## ZrCuGe (Pnma), (001) surface, 7.3 Å film
DFT (r2SCAN) results
work function Φ: 3.40 eV

## potassium manganese antimonide (KMnSb) (P4/nmm), (100) surface plane, 6.8 Å film
DFT (PBEsol) results
remark: not the ground state
work function Φ: 2.35 eV

## Hf2Zr2TiN5 (I4mm), (110) surface, 6.7 Å film
vdW-DF-cx results
work function Φ: 2.30 eV

## La6Ag5Al (Cmmm), (100) surface, 7.9 Å film
DFT (r2SCAN) results
work function Φ: 3.03 eV